Simulation summary

## Ti4PdPt3Sn4 in P-43m, on the lattice of Ti4PdPt3Ge4
PBEsol results
mean NN distance: 2.546 Å
average nearest-neighbor distance at the 4-coordinate Sn site: 2.559 Å